Calculated properties

## In2Ga2S3Se (space group Cm)
rVV10 results
mean electron effective mass: 0.11 electron masses

## ordered YTa0.5Nb0.5O4 (space group P2, monoclinic)
DFT (r2SCAN) results
mean electron effective mass: 3.64 electron masses

## AlNbO4 (space group P2/c)
BLYP results
mean electron effective mass: 1.51 electron masses

## ordered Mg0.2Zn0.8Se0.8Te0.2 (space group Imm2, orthorhombic)
DFT (r2SCAN) results
mean electron effective mass: 0.14 electron masses

## ordered In0.8Al0.2P0.8Sb0.2 (space group Imm2, orthorhombic)
DFT (r2SCAN) results
mean electron effective mass: 0.09 electron masses

## AuAlO2 (space group Pna21, orthorhombic)
DFT-LDA results
mean electron effective mass: 1.05 electron masses

## Ga4Se3STe2 (space group Cm)
DFT (PBEsol) results
mean electron effective mass: 0.33 electron masses

## SrCaAlNbO6 (space group F-43m, cubic)
DFT (r2SCAN) results
mean electron effective mass: 0.91 electron masses

## NaZn2AlS4 (space group I-42m, tetragonal)
DFT (PBEsol) results
mean electron effective mass: 0.22 electron masses

## ordered Ba0.5Sr0.5PtO3 (space group Amm2, orthorhombic)
DFT (r2SCAN) results
remark: doubtful
mean electron effective mass: 1.60 electron masses

## ordered AgBr0.2I0.8 (space group I4/mmm, tetragonal)
DFT (PBEsol) results
remark: doubtful
mean electron effective mass: 0.29 electron masses

## ordered Ga0.5Al0.5As0.75Sb0.25 (space group Fmm2, orthorhombic)
hybrid DFT (HSE06) results
mean electron effective mass: 0.15 electron masses

## ordered NaMg0.5Zn0.5As (space group P-4m2, tetragonal)
DFT (r2SCAN) results
mean electron effective mass: 0.11 electron masses

## ordered KNaS0.5Se0.5 (space group P4mm, tetragonal)
DFT-LDA results
mean electron effective mass: 0.25 electron masses

## YTiNO2 (space group I212121)
DFT (r2SCAN) results
mean electron effective mass: 0.82 electron masses

## Ca2LaNbO6 (space group I4/m, tetragonal)
WC results
mean electron effective mass: 0.91 electron masses

## InSbTeSSe (space group Pm, monoclinic)
rSCAN results
mean electron effective mass: 0.20 electron masses

## Rb2AcYTe2S2 (space group P2/m)
DFT (PBEsol) results
remark: doubtful
mean electron effective mass: 0.44 electron masses

## CaBi2S4 (space group R-3m, rhombohedral)
rVV10 results
mean electron effective mass: 0.26 electron masses

## NaSrTlCl6 (space group P312, trigonal)
DFT-LDA results
mean electron effective mass: 0.58 electron masses

## AgAsN2 (space group I-42d, tetragonal)
DFT (r2SCAN) results
mean electron effective mass: 0.20 electron masses

## Fr2Li3I5 (space group C2/m, monoclinic)
r2SCAN+D3(BJ)-ATM results
mean electron effective mass: 0.32 electron masses

## PbMg5Se6 (space group C2/m, monoclinic)
DFT (PBEsol) results
mean electron effective mass: 0.39 electron masses

## ordered RbMgP0.5Sb0.5 (space group P4mm, tetragonal)
TASK results
mean electron effective mass: 0.41 electron masses